{"formula": "tetragonal ordered Ba0.5Sr0.5HfO3", "sg": "P4/mmm", "case": "(001)-plane biaxial strain: +1%", "xc": "HSE06@PBE", "calculated smallest direct gap [eV]": 5.598}
{"formula": "hexagonal cobalt(II) selenide (CoSe)", "sg": "P6_3/mmc", "case": "at 2 GPa", "xc": "PET-OMat-S (machine-learned potential)", "remark": "without LO-TO splitting", "highest zone-center phonon [cm-1]": 232}
{"formula": "hexagonal HfSeTe", "sg": "P-6m2", "xc": "LDA+SOC", "density of states within about 0.2 eV of the Fermi level [states/eV per atom]": 0.449}
{"formula": "SiGe3O8", "sg": "P3m1", "xc": "revPBE", "electron effective mass [m_e]": 0.38}